DFT results

With HSE06, we obtain for Pt on Al's site in wurtzite AlN (P63mc) (charge +1, spin 1, about C3v symmetry, nucleus: Al with 4 N at 1.87 to 1.89 Å, 3.18 Å from the atom with the most spin, mean of 6 alike) a quadrupole coupling eQVzz/h of ²⁷Al of -2.62 MHz, a field-gradient asymmetry η of 0.78, a net spin on the atom (in its Voronoi cell) of 0.013 electrons, a net p spin on the atom (in its PAW sphere) of 0.001 electrons and a net d spin on the atom (in its PAW sphere) of 0.005 electrons.

With DD-PBE0 on HSE06 geometries, we obtain for interstitial Ni in α-Al2O3 (R-3c) (charge +3, spin 1/2, about Ci symmetry, nucleus: Al with 6 O at 1.80 to 1.98 Å and 1 Ni at 2.28 Å, 2.28 Å from the atom with the most spin, mean of 2 alike) a quadrupole coupling eQVzz/h of ²⁷Al of -1.03 MHz and a net spin on the atom (in its Voronoi cell) of -0.002 electrons.